{"formula": "Ni₃V", "sg": "P6₃/mmc", "case": "(101̄0) surface plane, t_film = 8.5 Å", "xc": "r2SCAN+rVV10", "electronic density of states near the Fermi level (within about 0.2 eV) [states/eV per atom]": 0.676}
{"formula": "Al₅NbNi₂", "sg": "I4/mmm", "case": "(1 0 0) surface plane, t_film = 3.9 Å", "xc": "DFT (r2SCAN)", "electronic density of states near the Fermi level (within about 0.2 eV) [states/eV per atom]": 0.514}
{"formula": "ordered In₀.₄Ga₀.₂Al₀.₄N", "sg": "I4̄m2", "xc": "hybrid DFT (HSE06)", "calculated largest energy gap near the Fermi level [eV]": 2.069, "calculated occupied-unoccupied gap [eV]": 2.069}
{"formula": "Hf₂NbO₈Ti", "sg": "Cmmm", "case": "(1 0 0) surface plane, t_film = 10.1 Å", "xc": "hybrid DFT (HSE06)", "remark": "doubtful: it includes the strain energy of another functional's geometry", "surface formation energy [J m-2]": 1.2}
{"formula": "IrMg₄PtSi₂", "sg": "P6̄m2", "case": "(112̄0) surface plane, t_film = 8.4 Å", "xc": "PET-OMat-S (machine-learned potential)", "surface formation energy [J m-2]": 1.1}
{"formula": "YRh2PtB", "sg": "P2/m", "case": "Hf substituting for Y, 1 in 6", "xc": "hybrid DFT (HSE06)", "energy of substitution [eV]": 0.9}
{"formula": "Y2Sc3GaN6", "sg": "C2/m", "case": "(100) surface, 6.9 Å film", "xc": "vdW-DF-cx", "electron affinity (EA) [eV]": 2.1}
{"formula": "AgCuScY", "sg": "P4mm", "case": "neutral Y-on-Sc antisite, 32-atom host supercell", "xc": "r2SCAN+SOC", "electronic density of states near the Fermi level (within about 0.4 eV) [states/eV per atom]": 0.700}
{"formula": "Nb4Cu8AlGa3", "sg": "I4/mmm", "xc": "DFT-PBEsol", "cell volume per atom [A^3/atom]": 14}
{"formula": "Zr3TiS8", "sg": "R-3m", "case": "sheet, 2 layers", "xc": "HSE12s", "E_vac − E_VBM [eV]": 7.0}
{"formula": "NpN", "sg": "Fm-3m", "case": "neutral Np vacancy, 32-atom cell", "xc": "DFT-PBEsol", "remark": "doubtful", "total spin magnetic moment of the cell [Bohr magnetons]": 43.63}
{"formula": "PtSSe", "sg": "P3m1", "xc": "rev-vdW-DF2", "electronic density of states near the Fermi level (within about 0.4 eV) [states/eV per atom]": 0.236}